Computed values

DD-r²SCAN run on monoclinic HfO₂, F_O-In_Hf, 3-fold Hf-coordinated O site, mean distance 2.08 Å, total magnetic moment 1 μB for q = -1 and 0 μB for q = -2 (remark: one charge is never the lowest (negative U); it has rearranged away from the named sites; from an extrapolated curve; such values missed their lab check) finished: relaxation energy (charge -2, from the geometry of charge -1) = 1.77 eV
RPBE ΔSCF on r²SCAN+rVV10 geometries run on Ir(111), with a quarter layer of O in fcc hollows (2×2), Cl atom (in Cl4Mo; bonded to Mo, and to Ir of the surface; Cl-Mo 2.81 Å, Cl-surface Ir 2.40 Å) of reacted MoCl5 (split into Cl4Mo (on Ir and O) and Cl (on Ir)), coverage 0.98 per nm² (remark: not checked against measurements; other products may be lower) finished: core-level Cl 2p3/2 binding-energy shift (relative to Cl bonded to H in gaseous HCl, after adding the adsorbate-free surface's work function) = -4.32 eV
r²SCAN molecular dynamics run on Si0.5Ge0.5(100)-(2×1), with one H on each dimer atom, recoil ejection of SiH from the surface, kick 50° from the outward normal at a random open azimuth to the group SiH as a whole, which has 3 Si-Ge bonds to the surface and whose Si lies 1.47 Å below the highest atom, 1.22 nm² cell at 0 K (remark: not checked against measurements; it passes close to another atom) finished: threshold recoil energy (at which the Si leaves as SiH2) = 8.40 eV
HSE06 on r²SCAN+rVV10 geometries run on orthorhombic antipolar HfO₂ (space group No. 61, Pbca) containing yttrium on 6.25% of its cation sites and charge-balancing oxygen vacancies on 1.56% of its O sites, in-plane lattice fixed to the polar phase's (001) plane at -3% biaxial strain, most stable orientation of this phase, one Hf₃₀Y₂O₆₃ special quasirandom structure (remark: not checked against measurements) finished: highest filled level relative to the polar Pca21 film's (aligned at the anions) = -0.20 eV, lowest empty level relative to the polar Pca21 film's (aligned at the anions) = 0.32 eV
LC-ωPBE-D3(BJ)/SMD//B3LYP-D4 run on aqueous cleavage of the Si-O bond of SiH(CH₃)₂-OSiH₃ (a cluster model of a silylated oxide or low-k film) by water, direct pathway with no adduct intermediate, in pure water, 3 extra water molecules treated explicitly (remark: this method missed its lab check) finished: Gibbs energy of the reactant complex relative to the separated reactants (25 °C) = 22.8 kJ/mol, Gibbs energy of the transition state relative to the separated reactants (Si-O forms, Si-O breaks and 4 H transfers, 25 °C) = 118.5 kJ/mol, Gibbs energy of the product complex relative to the separated reactants (25 °C) = 30.0 kJ/mol
HISS run on bixbyite In₂O₃ (space group Ia3̄), N_O, spin state with total moment 1 μB for defect charge 0 and 0 μB for defect charge -1 finished: mass-weighted displacement ΔQ between the charge states (0/-1) = 2.84 amu^½ Å, largest displacement of an atom between the charge states (0/-1) = 0.24 Å
HISS run on near-interface O interstitial in the o-Hf₀.₅Zr₀.₅O₂(100)/a-SiO₂ stack, 0.2 Å into the orthorhombic Hf0.5Zr0.5O2 from interface 1, bonded to 1 Hf + 2 Zr at charge +1, bonded to 1 Hf + 2 Zr at charge -2 (remark: one site in one model; shallow levels aren't counted; the defect moves or rebonds away from this site) finished: stable charge with the Fermi level at the VBM of orthorhombic Hf0.5Zr0.5O2 = 1 e, stable charge with the Fermi level at the CBM of orthorhombic Hf0.5Zr0.5O2 = -2 e
LAK on r²SCAN geometries run on amorphous In-Ga-Zn-O (In:Ga:Zn = 3:1:1), O atom (bonded to 3 In and 1 Zn at 2.00 to 2.26 Å), quenched structure 6, no defects (remark: such values missed their lab check; a learned potential made the glass) finished: quadrupole coupling C_Q of ¹⁷O = 3.73 MHz
r²SCAN+rVV10 run on Si(110):H (1 H per top Si), etch step (*Si)(*SiH)2SiH → the surface without it + SiH2(g) (SiH2 leaving, with its neighbour's H), 1.25 nm² slab model (remark: this method missed its lab check on barriers; a spin crossing wasn't calculated; for the first to leave a perfect terrace; the products lie above the transition state; the saddle covers only part of the step) finished: overall barrier (largest rise from any state to a later one, desorption included) = 5.84 eV
ωB97M-V with measured sublimation enthalpies and rev-vdW-DF2's formation energy of the solid run on the reaction 2 Ni(iPr-amd)2(g) + SiHCl3(g) + 7 H2(g) → Ni2Si(s) + 4 CH3CH(CH3)NCHCH3(g) + 6 C2H4(g) + 3 HCl(g) + 4 NH3(g), iPr-amd: N,N'-diisopropylacetamidinate (remark: this method missed its lab check) finished: reaction enthalpy at 298 K = 2.33 eV
r²SCAN on r²SCAN+rVV10 geometries run on clean NiSi(010) surface (indexed in Pnma with b as the shortest axis), C atom (bonded to H, C and Co, and to Si of the surface) of intact adsorbed dicobalt hexacarbonyl tert-butylacetylene, adsorbed at an areal density of 0.44/nm² (remark: the thin slab distorts; the surface is metastable, as it has a lower form; partly dissociated, with a bond stretched by over 18%; a bond of the surface opens) finished: Bader charge of C (ground state) = -0.95 e, Bader charge of C (with the core hole, counting its charge) = -1.57 e, adsorbate's gain of Bader electrons with the core hole (which overstates the charge transfer) = 0.75
DFT-r2SCAN run on amorphous In-Ga-Zn-O (In:Ga:Zn = 2:1:1), O atom (of a hydroxyl; neighbours Zn at 2.02 Å (which has 5 O), In at 2.19 Å (6 O), In at 2.56 Å (5 O); H at 0.981 Å; 0.98 Å from the defect) at two interstitial H from a split H2 (charge 0; as one H on metal and a hydroxyl; the metals nearest to either H are In at 1.7 Å, Zn at 2.5 Å, Ga at 2.6 Å, In at 2.6 Å and Ga at 3.0 Å) (remark: not checked against measurements; a learned potential made the glass; the structure isn't a minimum in HSE06; with the core hole its sign may differ) finished: initial-state O 1s binding-energy shift (relative to its element's mean in the defect-free film) = 0.81 eV, initial-state O 1s binding-energy shift (relative to the same atom without the defect) = 1.17 eV
PBEsol on HSE06 geometries run on wurtzite AlN (space group P6₃mc), Ga_Al-Mg_Al, charge 0, spin 1/2, about Cs symmetry, nucleus: Al with 4 N at 1.88 to 1.89 Å, 2.89 Å from the atom with the most spin finished: quadrupole coupling eQVzz/h of ²⁷Al = 1.61 MHz, net spin on the atom (in its Voronoi cell) = -0.002 electrons
DFT-r2SCAN run on Ga vacancy with added 3 H near the interface of amorphous Al2O3 on β-Ga2O3(-201), at a depth of 2.3 Å inside the β-Ga₂O₃, measured from interface 1 (remark: one site in one model; shallow levels aren't counted) finished: stable charge across the gap of β-Ga2O3 = 0.00 e
B3LYP-D4/C-PCM with 12 explicit outer waters run on [Hf(C₅H₇O₂)₂(H₂O)₄]²⁺ complex in water, square antiprismatic, singlet, ligand bound by 4 carbonyl O; ligand, in any protonation state: acetylacetonate finished: mean bond length from Hf to the ligand's carbonyl O = 2.158 Å, mean bond length from Hf to water = 2.274 Å, number of hydrogen bonds donated to the outer waters = 8, number of hydrogen bonds accepted from the outer waters = 2
r²SCAN+rVV10 run on monolayer Ga₂Se₂Te in the α-In₂Se₃ structure with atomic sequence Se–Ga–Te–Ga–Se from bottom to top, in a form with one fourfold metal, as in the polar form, but sheared, on its own relaxed lattice (remark: not checked against measurements; rough, as the gap is nearly or fully closed; the gap closes away from the polar form, so it's sensitive to the k-mesh; the polar form is unstable) finished: energy relative to the polar form = -10.38 meV per 5-atom cell